DFT results

We ran DFT-PBEsol on SnGeSSe (space group P3m1) and found that its VRH shear modulus G is 15.03 GPa, its VRH-averaged elastic modulus E is 38.47 GPa, its elastic stiffness c11 is 54.23 GPa, its elastic stiffness c12 is 21.05 GPa, its elastic stiffness c13 is 21.53 GPa and its elastic stiffness c33 is 32.87 GPa.